Calculated properties

Sc₂IrIn (P4/mmm, #123) was studied in DFT (r2SCAN), where its bulk modulus equals 100 GPa. ScInSn (Cmcm, #63) was studied in r²SCAN+rVV10, where its density equals 6.74 g/cm³, its energy above competing phases equals 12 meV/atom, its cohesive energy equals 3.95 eV/atom and its states at Fermi level equals 0.54 per eV per atom.